Formula; Space group; Theory; Formation energy [eV/atom]
Cu2KP2Rb3; Pm; r²SCAN; -0.40